DFT results

Ag5ScSr (space group I-4m2, tetragonal) by PET-OMat-S (machine-learned potential) -> bulk modulus 59 GPa
CdPbSe4Sn2 (space group Pmmm, orthorhombic) by DFT (PBEsol) -> energy of formation -0.47 eV/atom